Computed values

[PBEsol] ZrRu2SiGe (I4mm): near-Fermi-level density of states (DOS, window half-width ≈ 0.4 eV) = 0.484 states/eV per atom, GH = 70.96 GPa, Young's modulus E in the Hill approximation = 189.6 GPa, frequency of the highest optical mode at Γ in the computed cell = 437.7 1/cm, mixing enthalpy with respect to I4/mmm ZrRu2Si2 and I4/mmm ZrRu2Ge2 = -6.627 meV atom⁻¹, Poisson's ratio (Voigt–Reuss–Hill average) = 0.336
[EAM (force field)] Ta2CoAl3 (P63/mmc), (10-10) surface, 8.8 Å film: γ_surf = 1.42 J m-2
[HSE12] Fe5Ga(1 0 0) surface (#65), 3.9 Å thin film: near-Fermi-level density of states (DOS, window half-width ≈ 0.2 eV) = 0.229 states/eV per atom, spin polarization near the Fermi level = -8.55 %, maximum atom-resolved spin moment = 3.313 Bohr magnetons
[r2SCAN] Pt3Al (I4/mcm), Fe substituting for Al, 1 in 8 (remark: doubtful): total spin magnetic moment of the cell = 4.925 Bohr magnetons
[r2SCAN] Ge8Si5Sn3 (#82): lattice constant a = 5.765 angstrom, c-axis lattice parameter = 22.89 angstrom
[SCAN+rVV10] wurtz-stannite CdCu2S4Si, As atom occupying a Cu lattice site (AsCu), substitution level 1/8 (remark: doubtful: it includes the strain energy of another functional's geometry): ΔE_sub = 2.76 eV
[r2SCAN] AlFH5Lu (#107) (remark: doubtful): directional harmonic mean hole mass ⟨1/mh*⟩⁻¹ = 0.686 m0
[r2SCAN] CrNaSe2 (#164), neutral Na vacancy (VNa), supercell size: 36 atoms: total spin magnetic moment of the cell = 26.05 Bohr magnetons, maximum atom-resolved spin moment = 3.087 Bohr magnetons
[r2SCAN] AlLuO3 perovskite(0 0 1) surface, 5.1 Å thin film: average distance from each atom to its closest neighbor = 1.879 angstrom, film thickness t from the outermost nuclear positions = 4.383 angstrom, minimum distance between any two atoms = 1.781 angstrom
[r2SCAN] AgBiF4(1 0 1) surface (#123), 13.0 Å thin film: electron affinity = 3.93 eV
[HSE06] geikielite (MgTiO3) (R-3), Au substituting for Mg, 1 in 8 (remark: doubtful: it includes the strain energy of another functional's geometry): ΔE_sub = 8.00 eV
[r2SCAN] IrNiY2(1 1 0) surface (#225), 11.9 Å thin film: electron work function = 3.39 eV
[DD-r2SCANH] Cd4S3Se3Zn2 (#8), neutral S vacancy (VS) (next to 1 Cd and 3 Zn), supercell size: 36 atoms: theoretical max. energy gap near EF = 2.387 eV, theoretical energy gap between occupied and unoccupied states = 2.387 eV
[PBEsol] RhSc2Zn(1 1 0) surface (#123), 9.1 Å thin film: γ_surf = 1.46 J m-2
[r2SCAN] Ag3Cu4(1 0 0) surface (#139), 4.2 Å thin film: average distance from each atom to its closest neighbor = 2.537 angstrom, film thickness t from the outermost nuclear positions = 2.938 angstrom, minimum distance between any two atoms = 2.411 angstrom
[TASK] chalcopyrite As2SiZn (#122), Sn atom occupying a Si lattice site (SnSi), substitution level 1/8: median optical excitation energy = 4.951 eV